Simulation summary

Within HISS, a (010)-oriented surface of HgSbTeI (space group Cm) (slab thickness = 10.6 Å) is found to have a theoretical band gap of 1.6 eV.
A (001)-oriented surface of GaCo₈ (space group I4/mmm) (slab thickness = 5.2 Å) was studied in HISS, where its work function Φ equals 4.1 eV.
Within r²SCAN, a neutral gallium antisite on the hafnium site (site 2 of 2) in GaCuHf₄C₂ (space group P6̄m2) (relative to the pure elements, supercell of 32 atoms) is found to have a defect formation enthalpy ΔHf of 2.1 eV.
RuTi₃ (space group Immm) was studied in HSEsol, where its theoretical band gap equals 0.0 eV.
Hf substituting for Cu in BaCu2O2 (space group I41/amd) (1 in 12) was studied in vdW-DF2 (remark: doubtful), where its net spin magnetisation per cell equals 0.405 μB and its largest on-site spin moment equals 0.180 μB.
Substitutional cobalt on the nickel site in InNi₄Y (space group F4̄3m) (site fraction 1/16) was studied in HSE06, where its DOS near EF (about ±0.4 eV) equals 0.385 states/eV per atom, its spin polarization near the Fermi level equals 3.54 % and its largest on-site spin moment equals 1.911 μB.
Within r²SCAN, Al₂Ga₂In₂P₃N₃ (space group Pmm2) is found to have a P–neighbour distance averaged over the 4 closest atoms of 2.358 Å.
Substitutional lithium on the manganese site in Ni₃Co₃FeMn (space group Pmmm) (site fraction 1/4) was studied in MACE-MPA-0 (machine-learned potential), where its substitution energy equals 0.6 eV.